Simulation summary

Formula; Space group; System; Method; Result
thortveitite-type indium germanate; -; (110)-oriented surface, 15.9 Å thick film; SevenNet-l3i5 (machine-learned potential); surface energy 0.76 J/m²
Heusler Au2InLu; -; -; DFT-PBE; average DOS within approximately ±0.4 eV of the Fermi level 0.384 states/eV per atom
dinickel germanide (Ni2Ge); P63/mmc; (11-20)-oriented surface, 7.9 Å thick film; DFT-PBEsol; vacuum work function 4.99 eV
Ru; Fm-3m; (001) surface, 16.9 Å film; PET-OMat-S (machine-learned potential); surface energy 2.96 J/m²